{"compound": "CaGe2O5", "space_group": "P-1", "method": "r2SCAN", "formation energy [eV per atom]": -2.28}
{"compound": "CoNdGe3(001) surface", "space_group": "I4mm", "system": "2 Ge termination above Co", "method": "r2SCAN", "work function [eV]": 4.21}
{"compound": "MnSiO3", "space_group": "C2/c", "system": "neutral vacancy on the manganese sublattice, site 4e at 0 0.74 0.25, Mn-rich", "method": "r2SCAN+U", "change of net moment [μB]": 3}
{"compound": "zinc-blende SiGe", "space_group": "F-43m", "system": "phosphorus–vacancy complex (P_Ge–V_Ge), an ordered alloy", "method": "HSE06", "remark": "P_Ge–v_Ge(0) can rearrange into a lower defect; P_Ge–v_Ge(-1) can rearrange into a lower defect; the host may rearrange around P_Ge–v_Ge(-1); P_Ge–v_Ge can rearrange into a lower defect", "transition level above valence band (0/-1) [eV]": 0.21, "transition level below conduction band (0/-1) [eV]": 0.88}
{"compound": "GeSe2", "space_group": "Fdd2", "system": "neutral Ge vacancy, site 16b at 0.12 0.14 -0.02, Ge-rich", "method": "r2SCAN+rVV10", "formation energy [eV]": 1.64}
{"compound": "InP", "system": "oxygen replacing phosphorus", "method": "DD-RSH-CAM", "transition level above valence band (+1/0) [eV]": 1.12, "transition level below conduction band (+1/0) [eV]": 0.34}
{"compound": "GaZnLa3Se7", "space_group": "P63", "system": "fluorine replacing selenium, site 6c at 0.09 0.57 0.73", "method": "r2SCAN+rVV10 with HSE06 band edges", "emission width at 300 K (electron capture at charge 0) [eV]": 0.45}
{"compound": "NaCl(110) surface", "system": "a half layer of NaCl termination above NaCl, from the bulk band edges", "method": "r2SCAN", "ionization energy [eV]": 7.01, "observed": "NaCl (Fm-3m): ionisation energy 9 eV"}
{"compound": "CoAs2O6(0001) surface", "space_group": "P-31m", "system": "a half layer of Co termination above 3 O", "method": "r2SCAN+U", "moment within spheres of topmost atoms (Co) [μB]": 2.46}
{"compound": "CoZrAs", "space_group": "Pnma", "method": "r2SCAN", "formation energy [eV per atom]": -0.86}
{"compound": "LiBaAs", "space_group": "P-6m2", "method": "r2SCAN+rVV10 with HSE06 band edges", "p type limit above valence band [eV]": -0.28, "n type limit below conduction band [eV]": -0.62}
{"compound": "AgOF(001) surface", "space_group": "P-1", "system": "a half layer of O termination above a half layer of O and Ag", "method": "r2SCAN", "tensile surface stress averaged over directions [N/m]": 0.6}
{"compound": "strontium vanadate fluorapatite (V3Sr5O12F)", "method": "r2SCAN", "formation energy [eV per atom]": -3.23}
{"compound": "Ca2P2S6", "space_group": "P21/c", "system": "vacancy on the sulfur sublattice, site 4e at 0.27 0.69 0.95", "method": "DD-RSH-CAM", "transition level above valence band (+2/+1) [eV]": 0.82, "transition level below conduction band (+2/+1) [eV]": 4.11, "transition level above valence band (+1/0) [eV]": 1.16, "transition level below conduction band (+1/0) [eV]": 3.76}
{"compound": "2H-NiBaO3", "space_group": "P63/mmc", "system": "nickel self-interstitial", "method": "r2SCAN with HSE06 band edges", "transition level above valence band (+2/+1) [eV]": 1.48, "transition level below conduction band (+2/+1) [eV]": 1.77, "transition level above valence band (-1/-2) [eV]": 2.67, "transition level below conduction band (-1/-2) [eV]": 0.58}
{"compound": "beta-SnB4O7", "system": "nitrogen replacing oxygen, site 4b at 0.22 0.87 0.27", "method": "r2SCAN with HSE06 band edges", "remark": "further charges may be stable", "unpaired electrons (charge 0)": 1, "unpaired electrons (charge -1)": 0.00}